Computed values

According to GGA-PBE, YCuS2 [I-42d] has an electron effective mass m* of 0.88 m0. According to LDA, HfSn2GeSi2N8 [Pm] (-0.8% (001) biaxial strain) has an electron effective mass m* of 0.33 m0. At the GGA-PBEsol level, Zr3HfO8 [Pmm2] shows an electron effective mass m* of 0.78 m0. According to r²SCAN, TiHfZrSr3O9 [Amm2] has an electron effective mass m* of 0.80 m0. According to mBJ, NaOH [R3m] (+0.75% shear strain between [0001] and [11-20]) has an electron effective mass m* of 0.60 m0. According to GGA-PBEsol, Al4Ga4P7As [P3m1] (+0.5% [0001] uniaxial strain) has an electron effective mass m* of 0.31 m0. At the GGA-PBE level, Ga2InN3 [P3m1] shows an electron effective mass m* of 0.08 m0. At the r²SCAN level, cubic perovskite AlYO3 shows an electron effective mass m* of 0.47 m0. According to GGA-PBE, AlScYN3 [Imm2] (remark: doubtful) has an electron effective mass m* of 0.29 m0. According to r²SCAN, Bi3SbS3Te3 [R3m] has an electron effective mass m* of 0.56 m0. At the LDA level, MgGeO2 [P4mm] shows an electron effective mass m* of 0.54 m0. At the GGA-PBEsol level, Cu2InAlSe4 [I-4] (+1.5% uniaxial strain along [100]) (remark: doubtful: the gap is so narrow that the bands may be inverted) shows an electron effective mass m* of 0.04 m0. At the GFN1-xTB (tight binding) level, ordered Sn0.2Si0.8C [R3m] (+0.8% [0001] uniaxial strain) shows an electron effective mass m* of 0.63 m0. According to revPBE+D3(BJ), PbCdSSe [R3m] (at 2 GPa) has an electron effective mass m* of 0.21 m0. According to LDA, SnZrO4 [Pnc2] has an electron effective mass m* of 0.55 m0. At the r²SCAN level, Hf2ScRbO6 [Amm2] (remark: doubtful) shows an electron effective mass m* of 2.01 m0.